Calculated properties

| Crystal | Space group | experiment | Method | Remark | Bulk modulus [GPa] |
|---|---|---|---|---|---|
| bcc molybdenum | - | bulk modulus 272.5 GPa (300 K) | SevenNet-l3i5 (machine-learned potential) | - | 272 |
| W2CrO9 | P4/mmm | - | PET-OMat-S (machine-learned potential) | - | 154 |
| B2 PtSc | - | - | DFT-r2SCAN | - | 152 |
| ZnScSi | P-6m2, No. 187 | - | PET-OMat-S (machine-learned potential) | - | 75 |
| rock-salt lead monoselenide | Fm-3m, No. 225 | bulk modulus 54 GPa (cubic, from single-crystal elastic constants) | revTPSS | - | 53 |
| SnCdCu2O4 | C2/m, No. 12 | - | MACE-MPA-0 (machine-learned potential) | - | 93 |
| Cu2SiO4 | I41/amd | - | MACE-MPA-0 (machine-learned potential) | doubtful: it relaxed to a cell whose proportions differ from the given one's by over 8% | 88 |
| BiAgAsI | R3m, No. 160 | - | PBE+D3(BJ) | - | 46 |